Task: estimate the DFT-LDA result for YLiO2 (P4/nmm) (with the lattice vectors of LiBiO2) (remark: doubtful).
Answer: mh* (harmonic average over directions) 3.013 mₑ